Calculated properties

ordered Mg0.5Cd0.5Te (#164) by LDA -> volume 26.2 Å³/atom
BiP3Y4 (#221) by PBEsol -> volume 24.1 Å³/atom
AlCuPt2 (#10) by PBEsol -> volume 13.9 Å³/atom
Cu2Pd4SiY (#166), -0.75% biaxial strain in the (0001) plane by PET-OMat-S (machine-learned potential) -> volume 15.4 Å³/atom